| crystal | space group | case | lab value | functional | result |
|---|---|---|---|---|---|
| Al2InPAs2 | No. 44 | (010) biaxial strain, ε = +1.2% | - | GFN1-xTB (tight binding) | volume 23.2 Å³/atom |
| CrSi2 | No. 139 | - | CrSi2 (P6222): band gap 0.3 eV (approximate value) | r2SCAN+rVV10 | calculated band gap 0.00 eV |
| Ni3Sb2PBr | No. 5 | ε_[100] = +2.25%, uniaxial | - | MACE-MPA-0 (machine-learned potential) | volume 18.8 Å³/atom |
| CdZnAsI | P3m1 | - | - | PBE+D3(BJ) | volume 29.2 Å³/atom |
| Co3PtGe2Si2 | No. 6 | +2% [001] uniaxial strain, lateral dimensions fixed | - | WC | calculated band gap 0.00 eV |
| 3C-SiC | No. 216 | - | - | non-SCC DFTB (tight binding) | energy relative to the P3m1 structure -4.61 meV/atom |
| Al2GaPAs2 | No. 119 | (001) biaxial strain, ε = +2% | - | PBE+D3(BJ) | volume 22.5 Å³/atom |
| Ru2CsO6 | No. 227 | - | - | MACE-MPA-0 (machine-learned potential) | longitudinal speed of sound in a polycrystal 5.790 km/s; transverse speed of sound in a polycrystal 3.176 km/s; elastic Debye temperature 425.4 K |
| Sn2Si3C2Ge3 | No. 160 | (0001) biaxial strain, ε = -1.2% | - | PBEsol | strain normal to the (0001) plane 0.686 % |
| NiAs-type MoN | P63/mmc | +1% uniaxial strain along [0001] | - | LDA | density of states within about 0.2 eV of the Fermi level 0.802 states/eV per atom; mean Fermi velocity 3.616 10⁵ m/s |
| TaTiSi2 | No. 187 | - | - | PET-OMAD-S (machine-learned potential) | formation energy -0.47 eV/atom |
| HgPbS2 | No. 187 | - | - | r2SCAN+rVV10 | formation energy -0.21 eV/atom |